DFT results

trigonal LaMnSbO6 (space group P312), -1% biaxial strain in the (10-10) plane
functional: mTASK
largest atomic spin magnetic moment: 3.146 μB